Formula	Symmetry	System	Method	Result
Li4CuNCl2	Immm	(100) surface, 7.2 Å film	HSEsol	computed electronic band gap 1.70 eV
LaAuAs	P3m1	neutral C interstitial, 27-atom cell	MGGAC	DOS near E_F (about ±0.4 eV) 0.426 states/eV per atom